First-principles data

Compound	System	Theory	Remark	Transition-state energy (relative to the separated reactants) [eV]	Activation barrier (from the adsorbed state) [eV]	Reaction energy (from the separated reactants to the adsorbed products) [eV]	Reaction energy (from the separated reactants to the separated products) [eV]
amorphous SiO2 surface bearing 4.1 OH groups per nm²	reaction [C2H5O]* + MoOCl4 → Cl* + [C2H5O]MoOCl3 at a full inhibitor layer of ethanol (bound by EtOH + OH* → C2H5O* + H2O; 3.4 per nm²), less one molecule per cell,, A = 1.45 nm² per cell	ωB97M-V//r2SCAN+rVV10	not checked against measurements; one patch of a glass that a learned potential made; the slab has a lower form	0.33	1.39	-0.53	0.08